Formula; Space group; Case; Method; Result
RuAl (ruthenium monoaluminide); No. 221; interstitial C paired with Cu substituting for Ru, CsCl-type structure, 108-site supercell, separation 3.73 Å, 1 shared host neighbour, C with 2 Al and 4 Ru neighbours; r2SCAN meta-GGA; "relaxation volume change ΔV_rel on pairing -0.1 Å^3; max. displacement of a matrix atom 0.43 angstrom; Bader charge on Cu -0.84 e; shortest Cu-Al interatomic distance 2.46 angstrom; displacement of Cu from the ideal lattice site 0.08 angstrom; Bader charge on C -1.54 e"
Mo (molybdenum); No. 229; pair of substitutional Cl and S atoms on the Mo sublattice, 108-site supercell, 2.84 Å apart on lattice sites 2.73 Å apart, no shared host neighbours; r2SCAN meta-GGA; "relaxation volume change ΔV_rel on pairing 2.6 Å^3; max. displacement of a matrix atom 0.09 angstrom; Bader charge on Cl -0.75 e; shortest Cl-Mo interatomic distance 2.44 angstrom; displacement of Cl from the ideal lattice site 0.68 angstrom; Bader charge on S -1.03 e"
Ir (iridium); No. 225; fluorine-oxygen complex with each atom occupying its own iridium vacancy in an off-centre position, 108-atom supercell, d(F–O) = 2.56 Å, site separation 2.72 Å, no common host neighbours, F coordinated by 2 Ir, O by 3 Ir; r2SCAN meta-GGA; "relaxation volume change ΔV_rel on pairing 0.6 Å^3; max. displacement of a matrix atom 0.12 angstrom; Bader charge on F -0.62 e; shortest F-Ir interatomic distance 2.11 angstrom; displacement of F from the ideal lattice site 1.36 angstrom; Bader charge on O -0.78 e"